Computed values

Calculations on the reaction Ru(cymene)(tmm)* → Ru(tmm)* + cymene* on Ru(0001) (cymene: p-cymene, tmm: trimethylenemethane) with RPBE//rev-vdW-DF2 (remark: this method puts whole depositions too far uphill) yield a ΔE_rxn (species adsorbed separately) of -2.10 eV. With RPBE//rev-vdW-DF2, we obtain for MoO2I2* → MoO2I* + I* on Mo(110) (remark: this method puts whole depositions too far uphill; a bond is so stretched that an adsorbate may be little more than its pieces) a ΔE_rxn (species adsorbed separately) of -0.38 eV. With HSE06-D3(BJ)//r2SCAN+rVV10, we obtain for the reaction O-H* + Mo(NMe2)4 → O-Mo(NMe2)3* + HNMe2 (with further changes of bonds; Mo(NMe2)4 = tetrakis(dimethylamido)molybdenum) on amorphous Ta2O5 surface bearing 4.7 OH groups per nm² (1.27 nm² cell) (remark: not checked against measurements; its electronic state is in doubt; one patch of a glass that a learned potential made; other bonds change too; the path was followed in a higher electronic state; the slab has a lower form) an energy of the adsorbed products relative to the separated reactants of -3.44 eV and a desorption energy E_des of the gas-phase product of 0.72 eV. Calculations on the reaction O-H* + Mo(NMe2)4 → O-Mo(NMe2)3* + HNMe2 (Mo(NMe2)4 = tetrakis(dimethylamido)molybdenum) on amorphous SiO2 with 4.1 OH per nm² (1.45 nm² cell) with r2SCAN+rVV10 (remark: not checked against measurements; one patch of a glass that a learned potential made; the slab has a lower form) yield a reaction energy from the separated reactants to the separated products of -1.19 eV.